We ran DFT-LDA on neutral cobalt on the hafnium site in HfMnIr<sub>2</sub>Co<sub>2</sub>Al<sub>2</sub> (P-4m2) (32-atom cell) and found that its DOS near E<sub>F</sub> (about ±0.4 eV) is 0.527 states/eV per atom, its spin polarization near the Fermi level is 11.67 %, its total magnetic moment per cell is 22.5 μB and its highest spin magnetic moment among all atomic sites is 3.095 μB.

We ran PET-OMAD-S+D3(BJ) (machine-learned potential) on Al<sub>2</sub>SnI<sub>2</sub>Br<sub>4</sub> (P1) and found that its B<sub>0</sub> is 14 GPa.

When the (001) ScPtAl surface (Pnma) (15.0 Å film) is calculated with DFT (PBEsol), the DOS near E<sub>F</sub> (about ±0.2 eV) is 0.588 states/eV per atom.

When Co7Ni (Fm-3m) is calculated with DFT (PBEsol), the formation energy per atom is 0.0 eV atom⁻¹.